r2SCAN+rVV10 run on a shorted capacitor of polar (Pca21) Hf0.5Zr0.5O2 (111) between Ru(0001) electrodes, 6 cation planes thick, ordered alloy, hcp Ru strained to fit the film, abrupt single-domain model, polarization counted from cubic fluorite, with Zr in place of all the outermost cations at its top interface, polarized away from the top interface, at the interface that the polarization points toward (remark: not checked against measurements) finished: vertical distance between the outermost film cations and the electrode's surface plane = 2.80 Å, first-layer buckling of the electrode = 0.16 Å, QTAIM charge per unit area on the closer half of the electrode = -0.76 e/nm², average net charge on the film's outermost oxygen atoms from Bader analysis = -1.27 e, height of the film's outermost O atom relative to its last cation plane = 0.79 Å
r2SCAN+rVV10 run on shorted thin-film capacitor of wurtzite-structured Zn0.67Mg0.33O(0001) with Al-terminated RhAl(001) as top and bottom electrodes, 8 cation planes thick, ordered alloy with zigzag chains of the rarer cation, CsCl-type RhAl strained to fit the film, single domain, at the interface that the polarization points away from (remark: not checked against measurements; the electrode is strained by up to 5.8%; an interface reacted) finished: vertical distance between the outermost film cations and the electrode's surface plane = 2.46 Å, first-layer buckling of the electrode = 0.04 Å, QTAIM charge per unit area on the closer half of the electrode = 7.52 e/nm², average net charge on the film's outermost oxygen atoms from Bader analysis = -1.54 e, height of the film's outermost O atom relative to its last cation plane = 0.71 Å
r2SCAN+rVV10 run on ferroelectric Pca2_1 ZrO2(111) film sandwiched between Ru(0001) electrodes under short-circuit conditions, 6 cation planes thick, hcp Ru strained to fit the film, abrupt single-domain model, polarization counted from cubic fluorite, with 1/2 H added for each outermost cation at its top interface, polarized away from the top interface, at the interface that the polarization points away from (remark: not checked against measurements) finished: vertical distance between the outermost film cations and the electrode's surface plane = 3.02 Å, first-layer buckling of the electrode = 0.15 Å, QTAIM charge per unit area on the closer half of the electrode = 2.38 e/nm², average net charge on the film's outermost hydrogen atoms from Bader analysis = -0.30 e, average net charge on the film's outermost oxygen atoms from Bader analysis = -1.24 e, height of the film's outermost H atom relative to its last cation plane = 1.62 Å
r2SCAN+rVV10 run on short-circuited RuO2(100)/Pca2_1-Hf0.5Zr0.5O2(001)/RuO2(100) heterostructure with each electrode terminated by its O plane, 8 cation planes thick, ordered alloy, rutile RuO2 strained to fit the film, abrupt single-domain model, polarization counted from cubic fluorite, with 1/2 O removed and 1/2 N added for each outermost cation at its top interface, polarized away from the top interface, at the interface that the polarization points away from (remark: not checked against measurements; an electrode reconstructed) finished: vertical distance between the outermost film cations and the electrode's surface plane = 1.62 Å, first-layer buckling of the electrode = 0.47 Å, QTAIM charge per unit area on the closer half of the electrode = -2.06 e/nm², average net charge on the film's outermost nitrogen atoms from Bader analysis = -0.53 e, average net charge on the film's outermost oxygen atoms from Bader analysis = -1.14 e, height of the film's outermost N atom relative to its last cation plane = 1.50 Å
r2SCAN+rVV10 run on short-circuited TiN(111)/Pca2_1-Hf0.5Zr0.5O2(001)/TiN(111) heterostructure with each electrode terminated by its N plane, 8 cation planes thick, ordered alloy, rock-salt TiN strained to fit the film, abrupt single-domain model, polarization counted from cubic fluorite, with 1/2 O removed for each outermost cation at its top interface, polarized toward the top interface, at the interface that the polarization points toward (remark: not checked against measurements; an electrode reconstructed; the film reconstructed here) finished: vertical distance between the outermost film cations and the electrode's surface plane = 1.65 Å, first-layer buckling of the electrode = 0.21 Å, QTAIM charge per unit area on the closer half of the electrode = -7.08 e/nm², average net charge on the film's outermost oxygen atoms from Bader analysis = -1.28 e, height of the film's outermost O atom relative to its last cation plane = -0.28 Å
r2SCAN+rVV10 run on t-phase (P42/nmc) HfO2(100) capacitor with shorted top and bottom Rh(110) electrodes, 8 cation planes thick, clamped to the polar phase's lattice, pseudocubic indices, fourfold axis in the plane along the polar phase's long axis, fcc Rh strained to fit the film, abrupt single-domain model, at the narrower of its two interfaces (remark: not checked against measurements; the film reconstructed here) finished: vertical distance between the outermost film cations and the electrode's surface plane = 2.71 Å, first-layer buckling of the electrode = 0.31 Å, QTAIM charge per unit area on the closer half of the electrode = 0.02 e/nm², average net charge on the film's outermost oxygen atoms from Bader analysis = -1.20 e, height of the film's outermost O atom relative to its last cation plane = 1.01 Å
r2SCAN+rVV10 run on ferroelectric Pca2_1 Hf0.5Zr0.5O2(001) film sandwiched between Mo(110) electrodes under short-circuit conditions, 8 cation planes thick, ordered alloy, bcc Mo strained to fit the film, single domain, polarization counted from cubic fluorite, with In in place of all the outermost cations and 1/2 O removed for each outermost cation at its top interface, polarized toward the top interface, at the interface that the polarization points away from (remark: not checked against measurements; an interface reacted) finished: vertical distance between the outermost film cations and the electrode's surface plane = 2.81 Å, first-layer buckling of the electrode = 0.28 Å, QTAIM charge per unit area on the closer half of the electrode = 3.16 e/nm², average net charge on the film's outermost oxygen atoms from Bader analysis = -1.24 e, height of the film's outermost O atom relative to its last cation plane = 1.49 Å
r2SCAN+rVV10 run on a shorted capacitor of wurtzite Al0.67Sc0.33N (0001) between Pt(111) electrodes, 8 cation planes thick, ordered alloy with zigzag chains of the rarer cation, fcc Pt strained to fit the film, single domain, with In in place of all the outermost cations at its top interface, polarized away from the top interface, at the interface that the polarization points away from (remark: not checked against measurements; an interface reacted) finished: vertical distance between the outermost film cations and the electrode's surface plane = 3.07 Å, first-layer buckling of the electrode = 0.11 Å, QTAIM charge per unit area on the closer half of the electrode = 1.99 e/nm², average net charge on the film's outermost nitrogen atoms from Bader analysis = -1.19 e, height of the film's outermost N atom relative to its last cation plane = 2.06 Å
r2SCAN+rVV10 run on short-circuited TiN(111)/Pca2_1-ZrO2(001)/TiN(111) heterostructure with each electrode terminated by its Ti plane, 8 cation planes thick, rock-salt TiN strained to fit the film, abrupt single-domain model, polarization counted from cubic fluorite, with 1/2 O removed for each outermost cation at its top interface, polarized away from the top interface, at the interface that the polarization points away from (remark: not checked against measurements) finished: vertical distance between the outermost film cations and the electrode's surface plane = 2.79 Å, first-layer buckling of the electrode = 0.13 Å, QTAIM charge per unit area on the closer half of the electrode = 2.76 e/nm², average net charge on the film's outermost oxygen atoms from Bader analysis = -1.41 e, height of the film's outermost O atom relative to its last cation plane = 1.73 Å
r2SCAN+rVV10 run on shorted thin-film capacitor of wurtzite-structured ZnO(0001) with C-terminated TaC(111) as top and bottom electrodes, 8 cation planes thick, rock-salt TaC strained to fit the film, abrupt single-domain model, at the interface that the polarization points toward (remark: not checked against measurements) finished: vertical distance between the outermost film cations and the electrode's surface plane = 2.03 Å, first-layer buckling of the electrode = 0.00 Å, QTAIM charge per unit area on the closer half of the electrode = -3.34 e/nm², average net charge on the film's outermost oxygen atoms from Bader analysis = -1.26 e, height of the film's outermost O atom relative to its last cation plane = -0.70 Å
r2SCAN+rVV10 run on a shorted capacitor of wurtzite ZnO (0001) between N-ended VN(111) electrodes, 8 cation planes thick, rock-salt VN strained to fit the film, abrupt single-domain model, at the interface that the polarization points toward (remark: not checked against measurements; an electrode reconstructed) finished: vertical distance between the outermost film cations and the electrode's surface plane = 1.93 Å, first-layer buckling of the electrode = 0.02 Å, QTAIM charge per unit area on the closer half of the electrode = -3.63 e/nm², average net charge on the film's outermost oxygen atoms from Bader analysis = -1.24 e, height of the film's outermost O atom relative to its last cation plane = -0.64 Å
r2SCAN+rVV10 run on a shorted capacitor of wurtzite Ga0.67Sc0.33N (0001) between Ir-ended IrAl(001) electrodes, 8 cation planes thick, ordered alloy with zigzag chains of the rarer cation, CsCl-type IrAl strained to fit the film, abrupt single-domain model, at the interface that the polarization points away from (remark: not checked against measurements) finished: vertical distance between the outermost film cations and the electrode's surface plane = 2.53 Å, first-layer buckling of the electrode = 0.17 Å, QTAIM charge per unit area on the closer half of the electrode = 1.78 e/nm², average net charge on the film's outermost nitrogen atoms from Bader analysis = -1.47 e, height of the film's outermost N atom relative to its last cation plane = 0.81 Å
r2SCAN+rVV10 run on metal-ferroelectric-metal stack of (001)-oriented P4mm PbZr0.5Ti0.5O3 and Ir(001) electrodes at zero bias, 17 cation planes thick, ending in PbO, ordered alloy, fcc Ir strained to fit the film, abrupt single-domain model, at the interface that the polarization points toward (remark: not checked against measurements) finished: vertical distance between the outermost film cations and the electrode's surface plane = 2.64 Å, first-layer buckling of the electrode = 0.09 Å, QTAIM charge per unit area on the closer half of the electrode = -1.43 e/nm², average net charge on the film's outermost oxygen atoms from Bader analysis = -1.21 e, height of the film's outermost O atom relative to its last cation plane = -0.29 Å
r2SCAN+rVV10 run on wurtzite-structured ZnO(0001) thin film with tungsten-terminated WN(0001) top and bottom electrodes shorted together, 8 cation planes thick, NiAs-type WN strained to fit the film, single domain, at the interface that the polarization points away from (remark: not checked against measurements; an interface reacted; the film reconstructed here) finished: vertical distance between the outermost film cations and the electrode's surface plane = 3.53 Å, first-layer buckling of the electrode = 0.02 Å, QTAIM charge per unit area on the closer half of the electrode = 10.14 e/nm², average net charge on the film's outermost oxygen atoms from Bader analysis = -1.02 e, height of the film's outermost O atom relative to its last cation plane = 2.29 Å
r2SCAN+rVV10 run on wurtzite Al0.86Sc0.14N(0001) capacitor with Co(0001) electrodes under short-circuit boundary conditions, 8 cation planes thick, ordered alloy with zigzag chains of the rarer cation, hcp Co strained to fit the film, abrupt single-domain model, at the interface that the polarization points toward (remark: not checked against measurements; an electrode reconstructed) finished: vertical distance between the outermost film cations and the electrode's surface plane = 2.40 Å, first-layer buckling of the electrode = 0.36 Å, QTAIM charge per unit area on the closer half of the electrode = -4.93 e/nm², mean magnetic moment in the electrode's first plane = 1.73 μB, average net charge on the film's outermost nitrogen atoms from Bader analysis = -2.31 e, height of the film's outermost N atom relative to its last cation plane = -0.54 Å
r2SCAN+rVV10 run on short-circuited IrO2(100)/Pca2_1-Hf0.5Zr0.5O2(001)/IrO2(100) heterostructure with each electrode terminated by its O plane, 8 cation planes thick, ordered alloy, rutile IrO2 strained to fit the film, abrupt single-domain model, polarization counted from cubic fluorite, with 1/2 O removed and 1/2 F added for each outermost cation at its top interface, polarized toward the top interface, at the interface that the polarization points away from (remark: not checked against measurements; an electrode reconstructed; the film became distorted at an interface; the film reconstructed here) finished: vertical distance between the outermost film cations and the electrode's surface plane = 1.73 Å, first-layer buckling of the electrode = 0.40 Å, QTAIM charge per unit area on the closer half of the electrode = -0.72 e/nm², average net charge on the film's outermost oxygen atoms from Bader analysis = -1.08 e, height of the film's outermost O atom relative to its last cation plane = 1.51 Å
r2SCAN+rVV10 run on wurtzite-phase ZnO(0001) film with top and bottom WSi2(110) electrodes shorted together, 8 cation planes thick, tetragonal WSi2 strained to fit the film, abrupt single-domain model, at the interface that the polarization points away from (remark: not checked against measurements; the electrode is strained by up to 5.8%) finished: vertical distance between the outermost film cations and the electrode's surface plane = 2.90 Å, first-layer buckling of the electrode = 0.92 Å, QTAIM charge per unit area on the closer half of the electrode = 4.47 e/nm², average net charge on the film's outermost oxygen atoms from Bader analysis = -1.32 e, height of the film's outermost O atom relative to its last cation plane = 0.80 Å
r2SCAN+rVV10 run on a shorted capacitor of polar (Pca21) Hf0.5Zr0.5O2 (001) between RuAl(110) electrodes, 8 cation planes thick, ordered alloy, CsCl-type RuAl strained to fit the film, abrupt single-domain model, polarization counted from cubic fluorite, with 1 O added for each outermost cation at its top interface, polarized toward the top interface, at the interface that the polarization points toward (remark: not checked against measurements; the film reconstructed here) finished: vertical distance between the outermost film cations and the electrode's surface plane = 2.76 Å, first-layer buckling of the electrode = 0.96 Å, QTAIM charge per unit area on the closer half of the electrode = 9.33 e/nm², average net charge on the film's outermost oxygen atoms from Bader analysis = -1.36 e, height of the film's outermost O atom relative to its last cation plane = 1.54 Å
r2SCAN+rVV10 run on short-circuited TiN(111)/Pca2_1-HfO2(001)/TiN(111) heterostructure with each electrode terminated by its Ti plane, 8 cation planes thick, rock-salt TiN strained to fit the film, abrupt single-domain model, polarization counted from cubic fluorite, with 1 O added for each outermost cation at its top interface, polarized toward the top interface, at the interface that the polarization points away from (remark: not checked against measurements) finished: vertical distance between the outermost film cations and the electrode's surface plane = 2.77 Å, first-layer buckling of the electrode = 0.17 Å, QTAIM charge per unit area on the closer half of the electrode = 6.29 e/nm², average net charge on the film's outermost oxygen atoms from Bader analysis = -1.40 e, height of the film's outermost O atom relative to its last cation plane = 1.67 Å
r2SCAN+rVV10 run on a shorted capacitor of wurtzite GaN (0001) between VO2-ended SrVO3(001) electrodes, 8 cation planes thick, cubic perovskite SrVO3 strained to fit the film, abrupt single-domain model, at the interface that the polarization points away from (remark: not checked against measurements; an electrode reconstructed) finished: vertical distance between the outermost film cations and the electrode's surface plane = 2.90 Å, first-layer buckling of the electrode = 0.68 Å, QTAIM charge per unit area on the closer half of the electrode = 2.75 e/nm², average net charge on the film's outermost nitrogen atoms from Bader analysis = -1.53 e, height of the film's outermost N atom relative to its last cation plane = 0.86 Å
r2SCAN+rVV10 run on shorted thin-film capacitor of wurtzite-structured AlN(0001) with Ti-terminated TiN(111) as top and bottom electrodes, 8 cation planes thick, rock-salt TiN strained to fit the film, abrupt single-domain model, with 1/3 N added for each outermost cation at its top interface, polarized toward the top interface, at the interface that the polarization points toward (remark: not checked against measurements) finished: vertical distance between the outermost film cations and the electrode's surface plane = 2.81 Å, first-layer buckling of the electrode = 0.00 Å, QTAIM charge per unit area on the closer half of the electrode = 6.90 e/nm², average net charge on the film's outermost nitrogen atoms from Bader analysis = -2.26 e, height of the film's outermost N atom relative to its last cation plane = 1.73 Å
r2SCAN+rVV10 run on ferroelectric Pca2_1 ZrO2(001) film sandwiched between Mo(110) electrodes under short-circuit conditions, 8 cation planes thick, bcc Mo strained to fit the film, abrupt single-domain model, polarization counted from cubic fluorite, with 1/2 O removed and 1/2 F added for each outermost cation at its top interface, polarized toward the top interface, at the interface that the polarization points away from (remark: not checked against measurements) finished: vertical distance between the outermost film cations and the electrode's surface plane = 2.80 Å, first-layer buckling of the electrode = 0.28 Å, QTAIM charge per unit area on the closer half of the electrode = 3.12 e/nm², average net charge on the film's outermost oxygen atoms from Bader analysis = -1.24 e, height of the film's outermost O atom relative to its last cation plane = 1.51 Å
r2SCAN+rVV10 run on a shorted capacitor of polar (Pca21) Hf0.5Zr0.5O2 (111) between Pt(111) electrodes, 6 cation planes thick, ordered alloy, fcc Pt strained to fit the film, abrupt single-domain model, polarization counted from cubic fluorite, with Y in place of all the outermost cations and 1/2 O removed for each outermost cation at its top interface, polarized toward the top interface, at the interface that the polarization points away from (remark: not checked against measurements; an electrode reconstructed) finished: vertical distance between the outermost film cations and the electrode's surface plane = 3.03 Å, first-layer buckling of the electrode = 0.15 Å, QTAIM charge per unit area on the closer half of the electrode = 0.51 e/nm², average net charge on the film's outermost oxygen atoms from Bader analysis = -1.21 e, height of the film's outermost O atom relative to its last cation plane = 1.09 Å
r2SCAN+rVV10 run on shorted MIM capacitor with a wurtzite AlN(0001) dielectric and Pt(111) electrodes, 8 cation planes thick, fcc Pt strained to fit the film, abrupt single-domain model, with 1/3 N removed for each outermost cation at its top interface, polarized toward the top interface, at the interface that the polarization points away from (remark: not checked against measurements; an electrode reconstructed) finished: vertical distance between the outermost film cations and the electrode's surface plane = 2.62 Å, first-layer buckling of the electrode = 0.34 Å, QTAIM charge per unit area on the closer half of the electrode = 1.04 e/nm², average net charge on the film's outermost nitrogen atoms from Bader analysis = -1.96 e, height of the film's outermost N atom relative to its last cation plane = 0.50 Å